Computed values

HSEsol run on Ba1 Mg16 Te32 Zn15 in P1 finished: cell volume per atom = 31.1 A^3/atom
r²SCAN run on KCuZnTiSe3S in P1 finished: K0 = 19 GPa
r²SCAN run on Bi2 Co12 Fe10 Na1 in Pmma finished: cell volume per atom = 13.8 A^3/atom
r²SCAN run on Ca2 Co1 Mn1 O10 Si2 in P-1 finished: cell volume per atom = 10.8 A^3/atom
HSE06 run on K1 Na1 O6 Ta2 in R3m finished: calculated min. direct gap = 3.78 eV, calculated Eg (with SOC) = 3.65 eV, volumetric mass density = 6.92 g/cm3, energy relative to competing phases = 11 meV atom⁻¹
r²SCAN run on O24 Pt1 Sn8 Sr7 in P4mm finished: K0 = 155 GPa
r2SCAN+rVV10, against HSE06's band edges run on Cl2 Ge1 S1 in Pna21, gallium dopant on a germanium site (GaGe) (remark: relaxed again to a b axis 12% shorter than its try's) finished: position of the defect's donor level below E_CBM = 3.04 eV
PBEsol run on (0001) Cu23 Pt1 Y6 Zn6 surface in P3m1 finished: surface energy per unit area = 1.47 J/m^2
HSE06 run on Cu2 O7 Th1 Ti2 in Pnnm finished: E_form = -2.69 eV per atom
r²SCAN run on K27 Li4 Na1 Si32 in R3 finished: shear modulus of elasticity = 10 GPa, tensile modulus = 25 GPa
a hydrogen-like model (on r2SCAN+rVV10's band mass) run on BeAl2SbAsTe in P3m1, interstitial H (remark: a hydrogen-like estimate) finished: acceptor level above the VBM = 0.06 eV, energy separation between the deepest defect level and the nearest band edge = 0.06 eV
r²SCAN run on δ-FeAl3Si2 in Pbcn, neutral iron monovacancy (VFe) finished: net magnetic moment of the vacancy supercell relative to the pristine supercell = 0.00 Bohr magnetons